Simulation summary

| Crystal | Case | Functional | Remark | ΔBE(Ga 2p3/2) vs. the substrate peak [eV] |
|---|---|---|---|---|
| clean β-Ga₂O₃(010) surface | surface Ga atom (bonded to 3 O, and to N of the adsorbate; 0.1 Å below the adsorbate-free surface's top heavy atom) beside the adsorbed product of the step NH3 → NH2* + H* (NH3 dissociates at a bond to H), coverage = 0.73/nm2 | HSE06 ΔSCF on r2SCAN+rVV10 geometries | its lab check passed, but had no case like this; the surface is metastable, as it has a lower form; the product may have lower forms | 0.72 |